DFT results

r²SCAN+rVV10 gives a free-standing (100) slab of antipolar orthorhombic (Pbca) HfO2 with 6 cation layers (1 adsorbed H2O per face per 26 Å² surface unit cell, indices based on a 10.0 × 5.2 × 5.0 Å unit cell) (remark: this method missed its lab check; the bare film is only metastable) a mean H2O uptake energy per molecule, relative to the adsorbate-free film (negative if downhill) of -2.132 eV.
PBEsol on r²SCAN+rVV10 geometries predicts that a free-standing (101) film of 5 cation layers cut from tetragonal (P42/nmc) Hf0.5Zr0.5O2 (indexed on a 3.6 × 3.6 × 5.2 Å cell, Hf and Zr in alternate planes, with 1 × (O replaced by 2 Cl) on each face per 45 Å² cell) (remark: not checked against measurements; the bare film is only metastable) has a ΔE_rxn per O exchanged for 2 Cl (clean-slab reference, HCl consumed, H2O formed, negative if favored) of -2.008 eV.